compound, case, method, remark, "classical activation energy for hole capture at charge 0, from the CC diagram [eV]", Marcus barrier for hole capture in charge state 0 [eV]
monoclinic hafnium dioxide, "vacancy on the Hf sublattice (VHf), N↑ − N↓ equivalent to 1 μB at q = +1 and 0 μB at q = 0", HISS, "the same atoms are lower as another defect; the host also self-traps holes; such barriers missed their lab check, and real ones can be far lower", 0.00, 0.01